[r2SCAN] orthorhombic KSr₄(BO₃)₃ [Ama2, orthorhombic]: specific heat capacity at constant volume cV (T = 298 K) = 0.530 J/(g K)
[r²SCAN+U] BaCe(CO3)2F [R-3m]: specific heat capacity at constant volume cV (T = 298 K) = 0.445 J/(g K)
[r²SCAN+rVV10] monoclinic GdScBr₆ [C2, monoclinic]: specific heat capacity at constant volume cV (T = 298 K) = 0.282 J/(g K)
[r2SCAN] monoclinic Sr₂CaAl₂P₄ [C2/m, monoclinic]: specific heat capacity at constant volume cV (T = 298 K) = 0.514 J/(g K)
[r2SCAN] rhombohedral CaBi₂PdO₆ [R3, rhombohedral]: specific heat capacity at constant volume cV (T = 298 K) = 0.310 J/(g K)
[r2SCAN] SrMnOSe [P21/m]: specific heat capacity at constant volume cV (T = 298 K) = 0.378 J/(g K)
[r²SCAN+U] rhombohedral CaCoF₆ [R3̄, rhombohedral]: specific heat capacity at constant volume cV (T = 298 K) = 0.754 J/(g K)
[r²SCAN+rVV10] AgAuAl2Te4 [I-4]: specific heat capacity at constant volume cV (T = 298 K) = 0.217 J/(g K)
[r2SCAN] monoclinic Ag₂ZnIn₂S₅ [Cm, monoclinic]: specific heat capacity at constant volume cV (T = 298 K) = 0.343 J/(g K)
[r²SCAN+U] tetragonal BaLa₂Cr₂O₇ [I4/mmm, tetragonal]: specific heat capacity at constant volume cV (T = 298 K) = 0.384 J/(g K)
[r²SCAN+rVV10] KGdGeS4 [P21]: specific heat capacity at constant volume cV (T = 298 K) = 0.401 J/(g K)
[r²SCAN+U] monoclinic Y₂NiPdO₆ [P2₁/c, monoclinic]: specific heat capacity at constant volume cV (T = 298 K) = 0.444 J/(g K)
[r2SCAN] monoclinic BaTh(PO₄)₂ [C2/c, monoclinic]: specific heat capacity at constant volume cV (T = 298 K) = 0.364 J/(g K)
[r2SCAN] SrInF5 [C2/c]: specific heat capacity at constant volume cV (T = 298 K) = 0.511 J/(g K)
[r2SCAN] monoclinic ThB₂O₅ [C2/c, monoclinic]: specific heat capacity at constant volume cV (T = 298 K) = 0.375 J/(g K)
[r2SCAN] monoclinic Hf(AsO₄)F [C2/m, monoclinic]: specific heat capacity at constant volume cV (T = 298 K) = 0.382 J/(g K)
[r²SCAN+U] triclinic FeSc₂VO₆ [P1, triclinic]: specific heat capacity at constant volume cV (T = 298 K) = 0.652 J/(g K)
[r²SCAN+rVV10] rock-salt BaSe [Fm3̄m, cubic]: specific heat capacity at constant volume cV (T = 298 K) = 0.226 J/(g K)
[r2SCAN] monoclinic Cu₃In₂(PO₄)₄ [P2₁/c, monoclinic]: specific heat capacity at constant volume cV (T = 298 K) = 0.522 J/(g K)
[r2SCAN] orthorhombic YAg₂F₅ [Pnma, orthorhombic]: specific heat capacity at constant volume cV (T = 298 K) = 0.453 J/(g K)
[r2SCAN] BaAs2O6 [P63/mcm]: specific heat capacity at constant volume cV (T = 298 K) = 0.414 J/(g K)
[r2SCAN] monoclinic Ca₂MgN₂ [P2₁/c, monoclinic]: specific heat capacity at constant volume cV (T = 298 K) = 0.770 J/(g K)
[r2SCAN] orthorhombic Sr₂Fe₃O₃S₂ [Pbam, orthorhombic]: specific heat capacity at constant volume cV (T = 298 K) = 0.485 J/(g K)
[r²SCAN+rVV10] orthorhombic SbF₃ [Pnma, orthorhombic]: specific heat capacity at constant volume cV (T = 298 K) = 0.484 J/(g K)